formula & symmetry & theory & remark & mixing energy relative to TiS$_{2}$ and TiO$_{2}$ in the P$\bar{3}$m1 structure [meV/atom] \\
\hline
Ti3S2O4 & C2/m & TM & doubtful: it includes the strain energy of another functional's geometry & 12.23 \\